Calculated properties

TaI5 + SiHCl3 → Ta(SiCl3)I4 + HI (silylation, gas phase) was studied in transition-state theory with Eckart tunneling on PW6B95-D3(BJ)//ωB97X-D3(BJ) (remark: not checked against measurements), where its base-10 logarithm of the limiting high-pressure rate constant k∞ in cm³ molecule⁻¹ s⁻¹ at 100 °C equals -29.6, its base-10 logarithm of the limiting high-pressure rate constant k∞ in cm³ molecule⁻¹ s⁻¹ at 200 °C equals -26.8, its base-10 logarithm of the limiting high-pressure rate constant k∞ in cm³ molecule⁻¹ s⁻¹ at 300 °C equals -24.9 and its base-10 logarithm of the limiting high-pressure rate constant k∞ in cm³ molecule⁻¹ s⁻¹ at 400 °C equals -23.5.